First-principles data

[r2SCAN+rVV10] polar Pca2₁ phase of ZrO2 with 6.25 cat.% Ba and 12.5 cat.% Ta, stress-free, one quasi-random Zr26Ta4Ba2O64 cell, uniform polarization reversal through the tetragonal structure: V/N_cation at the transition state = 34.82 Å^3, calculated energy gap (at the transition state) = 3.8 eV
[r2SCAN+rVV10] wurtzite GaN with Mg on 16.7% of the cation sites and Zr on 16.7% of the cation sites, (0001) film at 0% biaxial strain, one quasi-random Ga32Mg8Zr8N48 cell, lowest unconstrained path found for polarization reversal in 48 formula units: V/N_cation at the transition state = 24.70 Å^3, c/a ratio at the transition state = 1.607, calculated energy gap (at the transition state) = 1.9 eV
[r2SCAN+rVV10] Al0.67Sc0.33N in the sodium chloride structure with Zn occupying 2.08% of the cation positions and O occupying 2.08% of the anion positions, stress-free, one quasi-random Al31Sc16ZnN47O cell: volume per cation site = 18.76 Å^3
[r2SCAN+rVV10] HfO2:Sn (Pca2₁, Sn on 6.25% of cation sites), (001) film at 0% biaxial strain, one quasi-random Hf30Sn2O64 cell, uniform polarization reversal with oxygen crossing the cation planes, through Pbcm: V/N_cation at the transition state = 32.29 Å^3, calculated energy gap (at the transition state) = 4.5 eV
[r2SCAN+rVV10] polar Pca2₁ phase of HfO2 with 3.12 cat.% Al and H on 1.56% of anion sites, stress-free, one quasi-random Hf31AlO63H cell: volume per cation site = 32.88 Å^3, mean anion polar displacement (fluorite reference) = 0.275 Å
[r2SCAN+rVV10] HfO2 in the orthorhombic Pbcn structure with 6.25% Ho on the cation sublattice and 1.56% charge-compensating vacancies on the O sublattice, stress-free, one quasi-random Hf30Ho2O63 cell: volume per cation site = 36.39 Å^3
[r2SCAN+rVV10] tetragonal (P42/nmc) ZrO2 with La on 12.5% of the cation sites and W on 6.25% of the cation sites, stress-free, one quasi-random Zr26La4W2O64 cell (remark: the tetragonal cell is distorted, and is tetragonal only on average): volume per cation site = 35.28 Å^3
[r2SCAN+rVV10] N-doped antipolar Pbca Hf0.5Zr0.5O2 (3.12% of anion sites) with charge-compensating vacancies on 1.56% of the O sites, clamped to the polar phase's (001) plane at -2% biaxial strain, in its own lowest orientation, one quasi-random Hf16Zr16O61N2 cell: volume per cation site = 33.36 Å^3, in-plane film stress, averaged over the two in-plane directions (tensile > 0) = -0.5 GPa
[r2SCAN+rVV10] polar Pca2₁ phase of HfO2 with 9.38 cat.% Y and 9.38 cat.% V, stress-free, one quasi-random Hf26Y3V3O64 cell, uniform polarization reversal with the polar and spacer layers swapping roles (remark: another path to the same state is lower): V/N_cation at the transition state = 35.13 Å^3, calculated energy gap (at the transition state) = 2.5 eV
[r2SCAN+rVV10] zinc blende AlN with Zn on 25% of the cation sites and Ge on 25% of the cation sites, stress-free, one quasi-random Al24Zn12Ge12N48 cell: volume per cation site = 21.75 Å^3
[r2SCAN+rVV10] layered hexagonal (held flat) AlN with In on 12.5% of the cation sites and Gd on 12.5% of the cation sites, stress-free, one quasi-random Al36In6Gd6N48 cell: volume per cation site = 22.69 Å^3, c-to-a ratio = 1.296
[r2SCAN+rVV10] polar Pca2₁ phase of ZrO2 with 6.25 cat.% La and F on 3.12% of anion sites, stress-free, one quasi-random Zr30La2O62F2 cell, uniform polarization reversal through the tetragonal structure: V/N_cation at the transition state = 34.79 Å^3, calculated energy gap (at the transition state) = 4.6 eV
[r2SCAN+rVV10] t-phase (P42/nmc) HfO2 with Mg dopants on 3.12% of cation sites and both compensating (1.56%) and uncompensated (1.56%) vacancies on the O sublattice, stress-free, one quasi-random Hf31MgO62 cell (remark: the tetragonal cell is distorted, and is tetragonal only on average): volume per cation site = 32.86 Å^3
[r2SCAN+rVV10] (Ge, Ce)-codoped t-ZrO2 (P42/nmc) with dopants on 6.25% and 6.25% of cation sites, respectively, stress-free, one quasi-random Zr28Ge2Ce2O64 cell: volume per cation site = 33.65 Å^3
[r2SCAN+rVV10] wurtzite AlN with Ca on 8.33% of the cation sites and Zr on 8.33% of the cation sites, (0001) film at +2% biaxial strain, one quasi-random Al40Ca4Zr4N48 cell, lowest unconstrained path found for polarization reversal in 48 formula units: V/N_cation at the transition state = 23.08 Å^3, c/a ratio at the transition state = 1.523, calculated energy gap (at the transition state) = 2.7 eV
[r2SCAN+rVV10] NaCl-type ZnO with Mn substituting 33.3% of the cations, stress-free, one quasi-random Zn32Mn16O48 cell: volume per cation site = 20.05 Å^3, total spin moment of the supercell, FM-initialized = 80 μ_B